Calculated properties

Calculations on PtNiGeSi in Pmc21, No. 26 (+1% biaxial strain in the (001) plane) with vdW-DF-C09 yield a computed band gap of 0.00 eV.
With GW (G0W0@PBE), we obtain for ScGaO3 in R3c, No. 161 (-2% uniaxial strain along [0001]) a computed band gap of 5.66 eV.
With PBEsol, we obtain for CaSrTi2O6 in Amm2, No. 38 a computed band gap of 2.11 eV.
Calculations on Ti2Si3C5 in R3m, No. 160 (+3% biaxial strain in the (0001) plane, other dimensions held) with PBE yield a computed band gap of 1.08 eV.
With GW (G0W0@PBE), we obtain for Al2S3 in Cc a computed band gap of 4.31 eV. Experiment gives Al2S3 (α, P61) a band gap of 4.1 eV (300 K).
With PBE+D3(BJ), we obtain for MgAl in R-3m, No. 166 (+0.5% uniaxial strain along [1-100]) a computed band gap of 0.00 eV. Experimentally, unstrained MgAl (phase not stated) has a band gap of 0 eV (metallic, no gap).
Calculations on GeSi5N8 in Pm (-3.6% biaxial strain in the (001) plane, other dimensions held) with HSE06@PBE yield a computed band gap of 5.87 eV.
With r2SCAN, we obtain for Mg3ZnSe4 in P-43m (on the lattice of ZnCd3Se4) a computed band gap of 2.53 eV.